DFT results

According to PBEsol, B at an interstitial site (B_i) in β-trisilicon tetranitride [P6_3/m] (charge state +1) (remark: its small supercell probably lowers the symmetry) has a nearest-neighbor B–N distance of 1.46 angstrom, a spring constant for stretching between boron and the closest nitrogen atom of 19.3 eV/Å², a B–N distance (2nd to 3rd nearest N atoms) of 1.55 angstrom, a B–N stretching force constant for the 2nd to 3rd nearest N atoms of 9.0 eV/Å², a nearest-neighbor B–Si distance of 2.33 angstrom and a spring constant for stretching between boron and the closest silicon atom of 6.0 eV/Å².

At the HSE06 level, a B-for-Al substitution (BAl) in w-aluminium nitride (neutral charge state) shows a nearest-neighbor B–N distance of 1.65 angstrom, a spring constant for stretching between boron and the closest nitrogen atom of 2.9 eV/Å², a 2nd to 4th shortest B–N interatomic distance of 1.69 angstrom and a k_stretch(B–N) for the 2nd–4th closest N atoms to B of 0.6 eV/Å².